Task: estimate the HSE06 ΔSCF result for a Si atom (bonded to 3 N at 1.72 to 1.86 Å and 1 Si at 2.46 Å; 3.5 Å from the defect's centre; 0.3 Å into the amorphous Si3N4 from the interface) at interstitial H (charge +1; 0.4 Å into the Si from the interface) in a stack of Si<sub>3</sub>N<sub>4</sub>/Si(001) interface (remark: atoms' shifts narrowly missed their lab check; one small model of the interface; the frozen core made Si's shifts 12% too large in test molecules; includes this model's interface dipole).
Answer: Si 2p XPS chemical shift from the mean binding energy inside the defect-free silicon 2.25 eV

Q: What does r2SCAN ΔSCF on HSE06 geometries give for a Si atom (bonded to 3 N at 1.60 to 1.68 Å; 2.1 Å from the defect's centre; 6.6 Å into the amorphous Si3N4 from the interface) at an N vacancy (charge 0; spin moment 1 μB; 6.2 Å into the amorphous Si3N4 from the interface) in a stack of layer of SiO<sub>2</sub> on top of Si<sub>3</sub>N<sub>4</sub> (remark: atoms' shifts narrowly missed their lab check; one small model of the interface; the mean of any spin-split line; the frozen core made Si's shifts 12% too large in test molecules)?
A: The E<sub>B</sub> − ⟨E<sub>B</sub>⟩ for Si 2p (average taken inside the amorphous Si<sub>3</sub>N<sub>4</sub> without the defect) is -0.23 eV.

Q: What does HSE06 ΔSCF give for a Si atom (bonded to 4 C at 1.87 to 1.93 Å; 3.0 Å from the defect's centre; 3.8 Å into the 4H-SiC from the interface) at a Si vacancy (charge +1; spin moment 1 μB; 2.2 Å into the 4H-SiC from the interface) in a stack of SiO<sub>2</sub> film on (11-20)-oriented 4H-SiC (remark: atoms' shifts narrowly missed their lab check; one small model of the interface; the mean of any spin-split line; includes a wider rearrangement of the stack; atoms move off their sites; the frozen core made Si's shifts 12% too large in test molecules)?
A: The Si 2p CLS vs. the same atom with the defect absent is 0.50 eV.

Task: estimate the r2SCAN ΔSCF result for the Ga–Si complex (Ga<sub>As</sub>–Si<sub>As</sub>) in gallium(III) arsenide (charge -1, atom: Si with 4 Ga at 2.38 to 2.45 Å, part of the defect) (remark: such values missed their lab check; one k-point can split like atoms by about 0.3 eV; the frozen core may make Si's shifts 10 to 20% too large).
Answer: ΔE<sub>B</sub>(Si 2p) relative to Si_Ga (q = +1) -2.67 eV, initial-state contribution to the Si 2p core-level shift relative to substitutional Si on the Ga site in charge state +1 -2.49 eV and final-state relaxation contribution to the Si 2p BE shift (reference: Si on the Ga sublattice at charge +1) -0.18 eV

Task: estimate the r2SCAN ΔSCF on HSE06 geometries result for a Si atom (bonded to 4 O at 1.62 to 1.65 Å; 3.9 Å from the defect's centre; 2.3 Å into the amorphous SiO2 from the other interface) at interstitial H (charge +1; 5.4 Å into the amorphous SiO2 from the interface) in a stack of SiO<sub>2</sub>-covered Si(001) (model #2) (remark: atoms' shifts narrowly missed their lab check; one small model of the interface; the frozen core made Si's shifts 12% too large in test molecules; includes this model's interface dipole).
Answer: Si 2p XPS chemical shift from the mean binding energy inside the defect-free silicon 5.12 eV

Q: What does HSE06 ΔSCF give for a Si atom (bonded to 4 N at 1.68 to 1.85 Å; 2.4 Å from the defect's centre; 1.6 Å into the amorphous Si3N4 from the interface at the N face (000-1) of Al0.25Ga0.75N) at an N vacancy (charge +3; 0.8 Å into the Al0.25Ga0.75N from the interface at the N face (000-1) of Al0.25Ga0.75N) in a stack of Si3N4 on the polar faces of Al0.25Ga0.75N (remark: atoms' shifts narrowly missed their lab check; one small model of the interface; the frozen core made Si's shifts 12% too large in test molecules)?
A: The Si 2p CLS vs. the same atom with the defect absent is 1.63 eV.

Q: What does HSE06 ΔSCF on r2SCAN geometries give for the Si–Zn complex (Si<sub>Ga</sub>–Zn<sub>Ga</sub>) in gallium(III) phosphide (charge 0, atom: Si with 4 P at 2.26 to 2.29 Å, part of the defect) (remark: such values missed their lab check; one k-point can split like atoms by about 0.3 eV; the frozen core may make Si's shifts 10 to 20% too large)?
A: The ΔE<sub>B</sub>(Si 2p) relative to Si_Ga (q = +1) is -0.35 eV.

Q: What does HSE06 ΔSCF give for a Si atom (bonded to 1 P at 2.29 Å and 3 Si at 2.35 to 2.40 Å; bonded to the added P; 1.8 Å into the Si0.5Ge0.5 from the Si0.5Ge0.5/SiO2 interface at the channel's upper face) at a Si dangling bond (backed by one Ge, one O and one Si) with P in place of the Si (charge 0; 0.5 Å into the Si0.5Ge0.5 from the Si0.5Ge0.5/SiO2 interface at the channel's upper face) in a stack of HfO2/SiO2 on Si0.5Ge0.5(001) strained to Si (remark: atoms' shifts narrowly missed their lab check; one small model of the interface; the alloy is an ordered stand-in; the frozen core made Si's shifts 12% too large in test molecules)?
A: The E<sub>B</sub>(Si 2p) − ⟨E<sub>B</sub>⟩(Si 2p inside defect-free Si<sub>0.5</sub>Ge<sub>0.5</sub>) is 0.08 eV.